Simulation summary

compound, space group, case, theory, result
InNaBr2, I41/amd, -, r2SCAN with independent particles and HSE06's gap, spread of the onset of absorption between polarisations 0.13 eV; electronic permittivity by independent particles 4.74; limiting solar efficiency of a film 500 nm thick 17.1 %; absorption coefficient at 589 nm 0.00 per μm
alpha-NbBiO4, -, "gap: HSE06, wavelength: 365, thickness: 500", r2SCAN with independent particles and HSE06's gap, spread of the onset of absorption between polarisations 0.08 eV; absorption coefficient at 365 nm 0.00 per μm; limiting solar efficiency of a film 500 nm thick 0.0 %; electronic permittivity by independent particles 5.10; Abbe number 23.8
GaNaAs4, Pnma, "gap: G0W0, wavelength: 589, thickness: 30", r2SCAN+rVV10 with independent particles and G0W0's gap, spread of the onset of absorption between polarisations 0.53 eV; absorption coefficient at 589 nm 5.65 per μm; limiting solar efficiency of a film 30 nm thick 8.4 %; electronic permittivity by independent particles 10.57
CdHg2SeS2, Cmc21, -, r2SCAN+rVV10 with independent particles and HSE06's gap, spread of the onset of absorption between polarisations 0.07 eV; electronic permittivity by independent particles 7.70; limiting solar efficiency of a film 500 nm thick 26.0 %; absorption coefficient at 589 nm 9.03 per μm
perovskite TiCdO3, Pnma, "gap: HSE06, wavelength: 589, thickness: 500", r2SCAN with independent particles and HSE06's gap, spread of the onset of absorption between polarisations 0.08 eV; absorption coefficient at 589 nm 0.00 per μm; limiting solar efficiency of a film 500 nm thick 0.1 %; electronic permittivity by independent particles 5.58; Abbe number 16.9
Mg3P8Te3, P21/m, -, r2SCAN+rVV10 with independent particles and HSE06's gap, spread of the onset of absorption between polarisations 1.04 eV; electronic permittivity by independent particles 7.19; limiting solar efficiency of a film 500 nm thick 31.5 %; absorption coefficient at 589 nm 4.47 per μm
Sn5AlYCa2Sr3O18, P21/m, "gap: HSE06, wavelength: 589, thickness: 500", r2SCAN with independent particles and HSE06's gap, spread of the onset of absorption between polarisations 0.16 eV; absorption coefficient at 589 nm 0.00 per μm; limiting solar efficiency of a film 500 nm thick 0.0 %; electronic permittivity by independent particles 3.68; Abbe number 42.0
WSe2, P63/mmc, -, r2SCAN with independent particles and HSE06's gap, spread of the onset of absorption between polarisations 0.29 eV; electronic permittivity by independent particles 12.56; limiting solar efficiency of a film 500 nm thick 9.6 %; absorption coefficient at 589 nm 0.00 per μm
Lu2HgS4, Fd-3m, "gap: HSE06, wavelength: 589, thickness: 500", r2SCAN with independent particles and HSE06's gap, spread of the onset of absorption between polarisations 0.00 eV; absorption coefficient at 589 nm 2.90 per μm; limiting solar efficiency of a film 500 nm thick 30.2 %; electronic permittivity by independent particles 6.47
PdFe2MgO6, R3, "gap: own, wavelength: 589, thickness: 200", r2SCAN+U with independent particles and r2SCAN+U's gap, spread of the onset of absorption between polarisations 0.01 eV; absorption coefficient at 589 nm 17.06 per μm; limiting solar efficiency of a film 200 nm thick 29.3 %; electronic permittivity by independent particles 8.17
Dy9H11S8, R-3m, -, r2SCAN+rVV10 with independent particles and HSE06's gap, spread of the onset of absorption between polarisations 0.76 eV; electronic permittivity by independent particles 6.66; limiting solar efficiency of a film 500 nm thick 6.5 %; absorption coefficient at 589 nm 0.00 per μm
Al2AuMgLiO5, P21/m, -, r2SCAN with independent particles and HSE06's gap, spread of the onset of absorption between polarisations 1.14 eV; electronic permittivity by independent particles 4.69; limiting solar efficiency of a film 500 nm thick 3.5 %; absorption coefficient at 589 nm 0.00 per μm
In2Cu2TeS3, C2, -, r2SCAN with independent particles and HSE06's gap, spread of the onset of absorption between polarisations 0.05 eV; electronic permittivity by independent particles 8.40; limiting solar efficiency of a film 500 nm thick 31.1 %; absorption coefficient at 589 nm 8.23 per μm
Ga5As5H5I2BrCl2, Pmn21, -, r2SCAN with independent particles and HSE06's gap, spread of the onset of absorption between polarisations 0.97 eV; electronic permittivity by independent particles 5.43; limiting solar efficiency of a film 500 nm thick 11.8 %; absorption coefficient at 589 nm 0.00 per μm
Ga4Au3NaS8, Pbam, "gap: own, wavelength: 589, thickness: 500", r2SCAN with independent particles and r2SCANh's gap, spread of the onset of absorption between polarisations 0.94 eV; absorption coefficient at 589 nm 0.00 per μm; limiting solar efficiency of a film 500 nm thick 7.4 %; electronic permittivity by independent particles 5.78
Zn2Ge3Te5, R3m, -, r2SCAN with independent particles and HSE06's gap, spread of the onset of absorption between polarisations 0.03 eV; electronic permittivity by independent particles 18.98; limiting solar efficiency of a film 30 nm thick 23.9 %; absorption coefficient at 589 nm 59.86 per μm